DFT (r2SCAN) predicts that aluminum-site calcium neighboring a nitrogen vacancy in wurtzite AlN (ground-state structure at each charge state q) (remark: not checked against measurements) has a relaxation volume in charge state +2 with the Fermi level at the valence band maximum of 13.3 Å³, an Ω_rel for q = +2 with E_F at the conduction-band minimum of 26.8 Å³, a sensitivity of the defect formation energy to biaxial tensile strain in the (001) plane, charge state +2, electron chemical potential at the VBM of -140 meV/%, a dE_f/dε for uniaxial stress ∥ [100] (ε > 0 in tension, q = +2, E_F = E_VBM, min. over orientations) of -52 meV/% and a formation energy change per unit tensile strain under [100] uniaxial stress, highest value over orientations, q = +2, E_F at the valence band maximum of -49 meV/%. collision-limit rate theory on PBE0-D3(BJ)//ωB97X-D3(BJ) gives the gas-phase protolysis ScBr3 + (CH3)3CNH2 → Sc((CH3)3CNH)Br2 + HBr (remark: the same calculation in ωB97M-V missed its lab check on rates; no saddle was found, and the real rate may be far lower; the pair may be trapped as a complex) a log10 rate constant (upper bound, cm3 molecule-1 s-1, 100 °C, high-P limit) of -22.2, a log10 rate constant (upper bound, cm3 molecule-1 s-1, 200 °C, high-P limit) of -19.8, a log10 rate constant (upper bound, cm3 molecule-1 s-1, 300 °C, high-P limit) of -18.2 and a log10 rate constant (upper bound, cm3 molecule-1 s-1, 400 °C, high-P limit) of -17.1. ωB97M-V//r2SCAN+rVV10 gives the reaction N-H* + HfCl4 → N-HfCl3* + HCl (first ligand exchange) on Si(100)-(2×1):NH₂,H with one NH₂ and one H per dimer and the NH₂ groups aligned along one side of the row (1.18 nm² simulation cell) (remark: r2SCAN+rVV10 missed its lab check on barriers; a higher saddle may lie on the way; the path ends above the lowest product, and the step's own rise may be far lower) an effective energy barrier including the desorption step (largest climb from any state to any later state) of 2.41 eV. LDA on r2SCAN+rVV10 geometries gives an unsupported 6-cation-layer ZrO₂ (101) slab cleaved from the tetragonal P42/nmc phase (indexed on a 3.6 × 3.6 × 5.2 Å cell, with 2 H2O taken up on each face, doped with 2 Gd for Zr and 1 O vacancy per 45 Å² cell, dopants in the outermost cation layer) (remark: not checked against measurements) an energy of solution of bixbyite Gd₂O₃ with formation of monoclinic ZrO₂ of -0.867 eV per Gd. optB88-vdW//rev-vdW-DF2 gives the reaction Al(N(CH3)2)2I* → Al(N(CH3)2)I* + N(CH3)2* on Al/Cu-terminated θ-CuAl2(101) (remark: the same calculation in rev-vdW-DF2 missed its lab check) an activation energy (E_a) relative to the adsorbed reactant state of 0.66 eV and an E_TS − E(gas-phase reactant) of -1.94 eV. LDA on r2SCAN+rVV10 geometries predicts that the (110) 180° domain wall in orthorhombic Pca21 HfO₂ (tetragonal pattern conserved and polar layers in registry) (remark: not checked against measurements) has an E_DW of 388.9 mJ/m² and a domain-wall migration barrier for a one-step move of the whole wall, oxygen crossing the cation plane of 768.2 mJ/m². DFT (r2SCAN) predicts that decohesion between adjacent (001) planes in TiGe₂ [Fddd, #70] (C54 structure, axes b < a < c, cut between atomic planes 2.19 Å apart, with Ti and Ge outermost on both sides, reconstructed in a cell of 5.04 × 8.63 Å) (remark: not checked against measurements; the slab may have begun to change phase, so it may depend on the thickness) has a Griffith work of fracture after relaxation (both fracture surfaces together, lowest-energy structure identified by r2SCAN) of 3.06 J m-2. hybrid DFT (HSE06) predicts that zirconium-site titanium neighboring an oxygen vacancy in monoclinic ZrO₂ (charge -1, spin 1/2, on the O site with 3 Zr at a mean 2.09 Å, about C1 symmetry, nucleus: Ti with 6 O at 2.04 to 2.40 Å, part of the defect and with the most spin) (remark: transition-metal guests' couplings missed their lab check; much of the isotropic part may be the PAW potential's error; the orbital term is left out, and may be large) has a smallest-magnitude principal value of the ⁴⁷Ti hyperfine tensor of 3.43 MHz, an intermediate-magnitude principal value of the ⁴⁷Ti hyperfine tensor of 14.9 MHz, a principal titanium-47 hyperfine parameter of greatest magnitude of 54.6 MHz and a core-polarization contribution to the ⁴⁷Ti isotropic hyperfine coupling of 66.8 MHz.